Relaxed structures from a DFT study of the recoil ejection of Si from the surface of α-cristobalite SiO2(101) with 4.9 F per nm², then modified (O replaced by 2 F: 0.6 per nm²)

They can include metastable forms, forms that only their symmetry keeps from distorting, and reference structures, such as a clean host or a free molecule. Many lattices were held, and may come from another functional. Learned potentials proposed many of the starting structures, and made any amorphous part.

A slab (10 F, 8 H, 55 O and 32 Si atoms), relaxed in r2SCAN with the first 40 atoms held:
105
Lattice="12.8567 0 0 -2.0524 12.6918 0 0 0 22.5" pbc="T T F"
H 7.08 2.814 2
H 3.353 5.987 2
H -0.375 9.16 2
H 8.755 12.333 2
H 1.73 0.184 2.474
H 10.859 3.357 2.474
H 7.132 6.53 2.474
H 3.405 9.703 2.474
O 5.86 1.102 3.332
O 2.133 4.275 3.332
O 11.262 7.448 3.332
O 7.535 10.621 3.332
Si 6.589 2.542 3.355
Si 2.862 5.715 3.355
Si -0.866 8.888 3.355
Si 8.264 12.061 3.355
Si 2.254 0.295 3.843
O 9.267 0.518 3.774
Si 11.383 3.467 3.843
O 5.539 3.691 3.774
Si 7.656 6.64 3.843
O 1.812 6.864 3.774
Si 3.929 9.813 3.843
O 10.941 10.037 3.774
O 0 2.816 3.898
O 9.129 5.989 3.898
O 5.402 9.162 3.898
O 1.675 12.335 3.898
Si 5.232 0.017 4.345
O 2.383 1.84 4.29
Si 1.505 3.19 4.345
O 11.512 5.013 4.29
Si 10.634 6.363 4.345
O 7.785 8.186 4.29
Si 6.907 9.536 4.345
O 4.058 11.358 4.29
O 7.806 2.577 4.414
O 4.078 5.75 4.414
O 0.351 8.923 4.414
O 9.481 12.096 4.414
Si 9.106 1.72 4.848
Si 1.65 8.065 4.848
Si 10.779 11.239 4.848
O 10.408 2.674 4.862
Si 5.375 4.89 4.852
O 6.678 5.846 4.861
O 2.951 9.022 4.862
O -0.773 12.191 4.863
O 5.26 0.617 5.846
O 1.532 3.795 5.848
O 10.64 6.975 5.845
O 6.91 10.154 5.843
O 8.927 1.142 6.345
O 5.182 4.31 6.347
O 1.464 7.485 6.343
O 10.587 10.667 6.345
Si 4.693 0.351 7.325
Si 0.969 3.593 7.345
O 9.269 5.328 7.343
Si 10.056 6.738 7.33
Si 6.335 9.935 7.334
O 0.267 2.145 7.429
O 5.534 8.532 7.361
O 1.896 11.619 7.387
F 3.619 1.473 7.635
O -0.129 4.736 7.679
O 9.04 7.924 7.733
O 5.33 11.132 7.735
Si 9.505 1.328 7.847
Si 5.751 4.498 7.849
Si 2.024 7.622 7.855
Si -1.696 10.822 7.85
O 10.976 0.681 7.976
O 7.201 3.806 7.989
O 3.491 6.96 7.979
O -0.233 10.151 7.96
O 9.631 2.887 8.242
O 5.927 6.069 8.203
Si 5.004 7.376 8.346
O 2.162 9.171 8.29
O -1.546 12.37 8.273
O 5.872 0.461 8.41
Si 12.495 1.024 8.391
O 2.145 3.754 8.427
Si 8.717 4.202 8.351
O 11.251 6.75 8.415
O 7.541 9.943 8.406
Si 1.278 10.507 8.377
Si -0.289 5.903 8.785
O 1.004 6.855 8.832
Si 8.859 9.112 8.81
O 10.148 10.07 8.848
Si 5.145 12.322 8.813
O 8.487 0.584 8.852
O 4.752 3.798 8.89
Si 3.292 3.688 9.535
F 8.8 4.761 9.826
F 5.082 7.913 9.829
F 1.324 11.073 9.848
F 12.539 1.554 9.877
F -0.462 5.27 10.217
F 8.666 8.515 10.253
F 4.943 11.716 10.251
F 3.197 2.362 10.371
F 3.089 4.888 10.537
